{"formula": "individual C atom on the (100) surface of Ir", "xc": "transition-state theory on PBEsol with r2SCAN+rVV10's prefactor", "remark": "the same calculation in r2SCAN+rVV10 missed its lab check on barriers", "rate per path of hopping in the easiest direction (25 °C) [s⁻¹]": 7.5e-08, "rate per path of hopping in the easiest direction (100 °C) [s⁻¹]": 0.00078, "rate per path of hopping in the easiest direction (250 °C) [s⁻¹]": 29, "rate per path of hopping in the easiest direction (400 °C) [s⁻¹]": 9900}
{"formula": "isolated Al adatom on monolayer WS2 under 1.5% biaxial tensile strain", "xc": "transition-state theory on HSE06//r2SCAN+rVV10 with r2SCAN+rVV10's prefactor", "remark": "the same calculation in r2SCAN+rVV10 missed its lab check on barriers; the program warned about an electronic state; may depend on the cell and k-mesh", "rate per path of hopping in the easiest direction (25 °C) [s⁻¹]": 2.5e+08, "rate per path of hopping in the easiest direction (100 °C) [s⁻¹]": 1.9e+09, "rate per path of hopping in the easiest direction (250 °C) [s⁻¹]": 2e+10, "rate per path of hopping in the easiest direction (400 °C) [s⁻¹]": 7.3e+10}
{"formula": "individual Sn atom on the (211) surface of Mo", "xc": "transition-state theory on RPBE with r2SCAN+rVV10's prefactor", "remark": "the same calculation in r2SCAN+rVV10 missed its lab check on barriers", "rate per path of hopping in the easiest direction (25 °C) [s⁻¹]": 5.8e+06, "rate per path of hopping in the easiest direction (100 °C) [s⁻¹]": 7.4e+07, "rate per path of hopping in the easiest direction (250 °C) [s⁻¹]": 1.4e+09, "rate per path of hopping in the easiest direction (400 °C) [s⁻¹]": 6.8e+09}
{"formula": "individual Ge atom on the (111) surface of Ag", "xc": "transition-state theory on PBEsol with r2SCAN+rVV10's prefactor", "remark": "the same calculation in r2SCAN+rVV10 missed its lab check on barriers; only a scale, as the barrier is under 3 kT", "rate per path of hopping in the easiest direction (100 °C) [s⁻¹]": 1.2e+11, "rate per path of hopping in the easiest direction (250 °C) [s⁻¹]": 2.6e+11, "rate per path of hopping in the easiest direction (400 °C) [s⁻¹]": 4e+11}
{"formula": "isolated Mo_ad on Au(111) (biaxial tension, ε = 3%)", "xc": "transition-state theory on r2SCAN+rVV10", "remark": "not checked against measurements; the adatom is metastable, as it's lower once it enters or rearranges the surface; functionals disagree on its spin", "rate per path of hopping in the easiest direction (25 °C) [s⁻¹]": 1e+11}
{"formula": "single Y adatom on 1L-WSe2", "xc": "transition-state theory on PBEsol", "remark": "the same calculation in r2SCAN+rVV10 missed its lab check on barriers; a closer site of lower spin may have been missed; assumes that the spin changes freely along the path; the prefactor is assumed, and may be tenfold off", "rate per path of hopping in the easiest direction (25 °C) [s⁻¹]": 410, "rate per path of hopping in the easiest direction (100 °C) [s⁻¹]": 58000, "rate per path of hopping in the easiest direction (250 °C) [s⁻¹]": 1.7e+07, "rate per path of hopping in the easiest direction (400 °C) [s⁻¹]": 4.4e+08}
{"formula": "single Ru adatom on monolayer h-BN under 1.5% of biaxial tension", "xc": "transition-state theory on rev-vdW-DF2 with r2SCAN+rVV10's prefactor", "remark": "the same calculation in r2SCAN+rVV10 missed its lab check on barriers", "rate per path of hopping in the easiest direction (25 °C) [s⁻¹]": 900000, "rate per path of hopping in the easiest direction (100 °C) [s⁻¹]": 1.9e+07, "rate per path of hopping in the easiest direction (250 °C) [s⁻¹]": 5.9e+08, "rate per path of hopping in the easiest direction (400 °C) [s⁻¹]": 4e+09}
{"formula": "individual P atom on the (0001) surface of Hf", "xc": "transition-state theory on PBEsol", "remark": "the same calculation in r2SCAN+rVV10 missed its lab check on barriers; only a scale, as the barrier is under 3 kT", "rate per path of hopping in the easiest direction (250 °C) [s⁻¹]": 4.2e+11, "rate per path of hopping in the easiest direction (400 °C) [s⁻¹]": 7.2e+11}
{"formula": "individual Bi atom on the (0001) surface of Zr", "xc": "transition-state theory on r2SCAN+rVV10 with PBEsol's prefactor", "remark": "this method missed its lab check on barriers; the slab's magnetism may be an artefact; only a scale, as the barrier is under 3 kT", "rate per path of hopping in the easiest direction (25 °C) [s⁻¹]": 1.7e+11, "rate per path of hopping in the easiest direction (100 °C) [s⁻¹]": 2.6e+11, "rate per path of hopping in the easiest direction (250 °C) [s⁻¹]": 4.3e+11, "rate per path of hopping in the easiest direction (400 °C) [s⁻¹]": 5.6e+11}
{"formula": "a single Al adatom on graphene under 1.5% of biaxial tension", "xc": "transition-state theory on rev-vdW-DF2 with r2SCAN+rVV10's prefactor", "remark": "the same calculation in r2SCAN+rVV10 missed its lab check on barriers", "rate per path of hopping in the easiest direction (25 °C) [s⁻¹]": 5.3e+10}
{"formula": "a single W adatom on Ru(0001) with Mo in a quarter of its top layer", "xc": "transition-state theory on RPBE with r2SCAN+rVV10's prefactor", "remark": "not checked against measurements; the added element's arrangement is assumed", "rate per path of hopping in the easiest direction (25 °C) [s⁻¹]": 1e-05, "rate per path of hopping in the easiest direction (100 °C) [s⁻¹]": 0.033, "rate per path of hopping in the easiest direction (250 °C) [s⁻¹]": 330, "rate per path of hopping in the easiest direction (400 °C) [s⁻¹]": 54000}
{"formula": "isolated W adatom on Cu(100) under 3% biaxial compressive strain", "xc": "transition-state theory on RPBE with r2SCAN+rVV10's prefactor", "remark": "not checked against measurements; the adatom is metastable, as it's lower once it enters or rearranges the surface; functionals disagree on its spin", "rate per path of hopping in the easiest direction (25 °C) [s⁻¹]": 120, "rate per path of hopping in the easiest direction (100 °C) [s⁻¹]": 14000, "rate per path of hopping in the easiest direction (250 °C) [s⁻¹]": 3.2e+06, "rate per path of hopping in the easiest direction (400 °C) [s⁻¹]": 6.5e+07}